First-principles data

PBEsol (partly with r²SCAN force constants) + T-matrix and Boltzmann transport run on wurtzite ZnO, silver substituting for zinc, charge -1, no free-carrier scattering, 1e20 defects/cm³ (remark: the same calculation in r2SCAN missed its lab check on dopants that give free carriers; the defect's scattering is probably a little low; the longest shear waves are probably too slow; rough, as an atom is too loosely held to be harmonic) finished: average rate of phonon scattering by defects at 0.5 THz = 0.26 ns⁻¹, average rate of phonon scattering by defects at 1 THz = 140 ns⁻¹
r²SCAN on HSE06 geometries run on diamond-cubic Ge, substitutional nitrogen dopant complexed with a substitutional silicon dopant, at the measured lattice, charge 0, spin 1/2, about Cs symmetry, nucleus: Si with 1 N at 1.80 Å and 3 Ge at 2.42 to 2.50 Å, part of the defect, 3.8 Å from the atom with the most spin finished: integrated spin magnetization in the atom's Voronoi volume = 0.012 electrons
r²SCAN run on a-Ga-Zn-O (cation ratio Ga:Zn = 2:1), Ga atom (bonded to 4 O; 3.73 Å from the defect) at an O vacancy (charge +2; the missing O was bonded to 2 Ga and 1 Zn; nearest metals Ga at 1.8 Å, Zn at 2.3 Å, Ga at 2.4 Å, Ga at 3.1 Å and Ga at 3.1 Å) (remark: such values missed their lab check; a learned potential made the glass) finished: C_Q (e²qQ/h) of ⁷¹Ga = -16.2 MHz, quadrupolar asymmetry = 0.29
harmonic transition-state theory on r²SCAN+rVV10//rev-vdW-DF2 run on *CHCHCCHCHCHCCH → *CHCHCCHCHCHCC + *H over Rh(100) (remark: the same calculation in rev-vdW-DF2 missed its lab check on barriers) finished: log10(k_1/s⁻¹), forward step, T = 200 °C = 5.8, log10(k_1/s⁻¹), forward step, T = 300 °C = 7.1, log10(k_1/s⁻¹), forward step, T = 400 °C = 8.1, log10 of the reverse rate constant in s⁻¹ at 300 °C, per site at unit coverages = 6.8
HSE06 on r²SCAN geometries run on a-InGaZnO (In:Ga:Zn = 4:1:1), In atom (bonded to 6 O at 2.08 to 2.62 Å), defect-free, quenched sample 7 (remark: such values missed their lab check, which had only other elements; a learned potential made the glass) finished: ¹¹⁵In NQCC (C_Q) = -267 MHz
HSE run on non-crystalline HfO2 layer over a non-crystalline InGa3Zn2O8 underlayer, In atom (bonded to 3 O at 2.08 to 2.15 Å and 1 N at 2.17 Å; bonded to the added N; 6.0 Å into the amorphous InGa3Zn2O8 from the other interface) at N on O's site with added H (charge 0; 4.9 Å into the amorphous InGa3Zn2O8 from the interface) in a stack (remark: one small model of the interface; includes a wider rearrangement of the stack) finished: IAO partial charge on In in the ground state = 1.17 e
r²SCAN ΔSCF on r²SCAN+rVV10 geometries run on NiSi(010) (clean surface, Pnma indexing, b = shortest axis), O atom (bonded to C and Ti) of intact adsorbed Ti(OiPr)4, coverage 0.44 per nm² (remark: its lab check passed, but had no case like this; the thin slab distorts; the surface is metastable, as it has a lower form; partly dissociated, with a bond stretched by over 18%) finished: O 1s binding energy (referenced to the Fermi level, calibrated to one measured line) = 531.78 eV
LC-ωPBE-D3(BJ)/SMD//B3LYP-D4 run on reaction in water in which H2O2, acting with HCl, oxidizes the Ge–Si bond of GeH(SiH3)(OH)-SiH3 (a molecular model of SiGe), 3 further explicit waters, etchant at 1 mol/L, its parts already together, multistep oxidation (remark: this method missed its lab check) finished: G_rel of the reactant complex (RC) at 25 °C, with the infinitely separated reactants set to zero = 10.4 kJ mol⁻¹, G(TS1) − ΣG(isolated reactants) at 25 °C (Si–O bond formation and 2 H transfers) = 84.4 kJ mol⁻¹, ΔG for forming the first intermediate from the separated reactants at 25 °C, prior to bond cleavage = 72.5 kJ mol⁻¹, free energy of the second transition state (Ge–Si bond breaking) relative to the isolated reactants at 25 °C = 107.6 kJ mol⁻¹, G_rel of Int2 (bond cleaved without replacement, T = 25 °C, isolated reactants as zero) = 73.8 kJ mol⁻¹, Gibbs energy of the third transition state relative to the separated reactants (Ge-O forms, O-O breaks and H transfer, 25 °C) = 116.1 kJ/mol
r²SCAN-D4//ωB97X-D3(BJ) run on gaseous ZrS, name: zirconium monosulfide (remark: not checked against measurements; a ground state's spin is unsure; this method's vertical and adiabatic electronic energies are in an impossible order, so at least one is poor) finished: electron affinity (adiabatic) = 1.30 eV
harmonic transition-state theory on RPBE//rev-vdW-DF2 run on the reaction C2H2* → 2 CH* on Ru/Si-terminated CsCl-type RuSi(110) precovered with 14.4 Si per nm², 0.97 nm² cell (remark: the surface itself rearranges; an adsorbed state may be short-lived; the barrier may be too high, as the path starts above the reactants' lowest state) finished: log10(k_1/s⁻¹), forward step, T = 200 °C = -6.4, log10(k_1/s⁻¹), forward step, T = 300 °C = -2.9, log10(k_1/s⁻¹), forward step, T = 400 °C = -0.5, log10 of the reverse rate constant in s⁻¹ at 300 °C, per site at unit coverages = -12.1
r²SCAN run on excess chlorine atom in a-Ta50Si20N30, in one cell, at the highest saddle of the easiest endless path, with nearby atoms Si 2.26, Ta 2.39, Ta 2.45, Si 2.46, Ta 2.47, Ta 2.65 Å away (remark: a learned potential made the glass; no mode is imaginary here, as the unstable one also moves the host) finished: lowest of the three Cl vibrational frequencies with host atoms fixed = 200 cm⁻¹, Cl vibrational frequency (host atoms fixed, middle of three modes) = 280 cm⁻¹, wavenumber of the highest of three localised chlorine modes in a rigid host = 359 cm⁻¹
r²SCAN run on Mo2C (space group Pbcn), ζ-Fe2N-type structure, axes a < c < b, in shear on (010) along [001], other stresses relaxed (remark: past the first instability in r2SCAN) finished: strain along the plane normal under 21% shear = -0.1 %, strain along the plane normal under 21.9% shear = -0.3 %